formula & space group & case & theory & result \\
\hline
orthorhombic BeZnSeTe & Pmm2 & +3.6% axial strain in the [001] direction & r2SCAN & longest distance from Te to its first shell of neighbours 2.611 Å; mean transverse strain -1.134 % \\
orthorhombic TeO$_{2}$ & Fdd2 & (001) biaxial strain, ε = +1% & r2SCAN & longest distance from Te to its first shell of neighbours 2.139 Å; strain normal to the (001) plane -0.939 % \\
Au2Ga2Te3Se & C2 & -3.6% biaxial strain in the (001) plane & r2SCAN & longest distance from Te to its first shell of neighbours 2.730 Å; strain normal to the (001) plane 3.911 % \\
orthorhombic BeCd$_{4}$Se$_{3}$Te$_{2}$ & Imm2 & under 3 GPa pressure & HSE06 & longest distance from Te to its first shell of neighbours 2.758 Å; change in volume -5.260 % \\
Sc2Te3 & C2/c & at 4 GPa & r2SCAN & longest distance from Te to its first shell of neighbours 2.875 Å; change in volume -7.845 % \\
monoclinic SbNTe & P2$_{1}$/c & (001) biaxial strain, ε = +3% & rVV10 & longest distance from Te to its first shell of neighbours 2.945 Å; strain normal to the (001) plane -1.746 % \\
orthorhombic InTeS & Cmcm & under 1.5 GPa pressure & PBEsol & longest distance from Te to its first shell of neighbours 2.949 Å; change in volume -3.081 % \\
orthorhombic Cd$_{3}$Zn$_{2}$Se$_{2}$Te$_{3}$ & Imm2 & - & HSE06 & longest distance from Te to its first shell of neighbours 2.810 Å \\
orthorhombic ordered CaTe$_{0.2}$Se$_{0.8}$ & Immm & - & r2SCAN & longest distance from Te to its first shell of neighbours 3.127 Å \\
orthorhombic ThTeF$_{2}$ & Pmmn & -1.6% axial strain in the [001] direction & HSE06 & longest distance from Te to its first shell of neighbours 3.725 Å; mean transverse strain 0.529 % \\
monoclinic Te$_{4}$Sb$_{3}$AsCl$_{4}$ & Cm & (001) biaxial strain, ε = -2% & rVV10 & longest distance from Te to its first shell of neighbours 3.102 Å; strain normal to the (001) plane 2.174 % \\
Si2Te & Cmcm & at 2 GPa & r²SCAN+rVV10 & longest distance from Te to its first shell of neighbours 2.515 Å; change in volume -4.663 % \\
monoclinic Sn$_{2}$TiSe$_{4}$Te$_{2}$ & C2/m & under 4.5 GPa pressure & rVV10 & longest distance from Te to its first shell of neighbours 2.915 Å; change in volume -11.79 % \\
monoclinic Sn$_{2}$PbGeSe$_{2}$Te$_{2}$ & Pm & (001) biaxial strain, ε = -0.8% & r²SCAN+rVV10 & longest distance from Te to its first shell of neighbours 3.659 Å; strain normal to the (001) plane 0.304 % \\
Zn₄SSeTe₂ & Cm & +1.5% uniaxial strain parallel to [010] & HSE06 & longest distance from Te to its first shell of neighbours 2.664 Å; mean transverse strain -0.416 % \\
orthorhombic ordered Cd$_{0.5}$Zn$_{0.5}$Te & Pmm2 & (001) biaxial strain, ε = -2% & HSE06 & longest distance from Te to its first shell of neighbours 2.813 Å; strain normal to the (001) plane 2.300 % \\
Ge5SSeTe3 & Cm & +1% biaxial strain in the (001) plane & HSE06 & longest distance from Te to its first shell of neighbours 3.335 Å; strain normal to the (001) plane -0.789 % \\
orthorhombic Cu$_{2}$HgGeSe$_{2}$Te$_{2}$ & Fmm2 & (010) biaxial strain, ε = +0.8% & r2SCAN & longest distance from Te to its first shell of neighbours 2.799 Å; strain normal to the (010) plane -0.583 % \\
monoclinic MoTeS$_{4}$ & P2/m & (100) biaxial strain, ε = +1% & r²SCAN+rVV10 & longest distance from Te to its first shell of neighbours 2.628 Å; strain normal to the (100) plane -0.701 % \\
FeAsTe & P21/c & -2% uniaxial strain along [010] & HSE06 & longest distance from Te to its first shell of neighbours 2.652 Å; mean transverse strain 0.259 % \\
SrPb5Te6 & C2/m & at 4.5 GPa & r2SCAN & longest distance from Te to its first shell of neighbours 3.219 Å; change in volume -8.653 % \\
monoclinic InGaSTe$_{2}$ & Cc & (001) biaxial strain, ε = -0.5% & r2SCAN & longest distance from Te to its first shell of neighbours 2.856 Å; strain normal to the (001) plane 0.163 % \\
monoclinic Ag$_{2}$Ga$_{2}$S$_{3}$Te & C2 & (001) biaxial strain, ε = +3% & HSE06 & longest distance from Te to its first shell of neighbours 2.787 Å; strain normal to the (001) plane -3.078 % \\
Ag2CdGeSe2Te2 & C2 & +1% uniaxial strain along [010] & r2SCAN & longest distance from Te to its first shell of neighbours 2.861 Å; mean transverse strain -0.412 % \\